Computed values

DFT (PBEsol) run on Cu (copper) (Fm-3m, cubic), Pd_Cu at the 60° 1/2⟨110⟩ dislocation, 1/2⟨110⟩(111) slip system, dislocation line along ⟨110⟩, one defect every 7.6 Å along the dislocation finished: d_NN(Pd) at the dislocation core = 2.5 Å, q_Löwdin(Pd) at the dislocation core = -0.20 e, distance of the lowest-energy site from the dislocation core centre = 3.5 Å, excess Voronoi volume of its most stable site in the clean dislocation core = 5.9 %
RPBE run on Co (cobalt) (P63/mmc, hexagonal), Pd substituting for Co at an ⟨a⟩-type edge dislocation on the prismatic plane, 1/3⟨11-20⟩(1-100) slip system, line direction ξ = [0001], 1 defect per 8.2 Å of line length finished: shortest interatomic distance to Pd in the bulk crystal = 2.56 Å, net charge on the palladium atom from Löwdin population analysis, in the bulk = 0.00 e, Hirshfeld moment on the Pd atom in the bulk crystal = 0.31 μB
DFT (PBEsol) run on W (tungsten) (Im-3m, cubic), W-site Pd impurity at the screw dislocation (b = 1/2⟨111⟩), b = 1/2⟨111⟩, ξ ∥ ⟨111⟩, defect repeated periodically every 8.2 Å along the line finished: shortest interatomic distance to Pd in the bulk crystal = 2.75 Å, net charge on the palladium atom from Löwdin population analysis, in the bulk = 0.34 e
r2SCAN meta-GGA run on Ti (titanium) (P63/mmc, hexagonal), Pd substituting for Ti at the I2 intrinsic stacking fault on (0001) (remark: this method probably overstates the magnetism) finished: shortest interatomic distance from Pd at the site adjacent to the fault plane (closest site) = 2.886 Å, nearest-neighbor distance of Pd far from the fault = 2.845 Å, relaxation volume far from the fault = -4.1 Å³